Calculated properties

With r2SCAN on HSE06 geometries, we obtain for Al on C's site next to interstitial C in C (Fd-3m) (charge -2, spin 1/2, about Cs symmetry, nucleus: C with 4 C at 1.43 to 1.60 Å, 2.25 Å from the atom with the most spin, mean of 2 alike) (remark: in a test radical the isotropic part was over 25% off the all-electron value) an isotropic HFCC for ¹³C of 36.7 MHz and an anisotropic ¹³C HFC A_aniso (A∥ = A_iso + 2A_aniso) of 3.38 MHz.